DFT results

| Crystal | Symmetry | Case | Functional | Electron affinity (EA) [eV] |
|---|---|---|---|---|
| BiSi2NbO8 (100) surface | No. 119 | 10.3 Å thick | PBE0@PBE | 3.71 |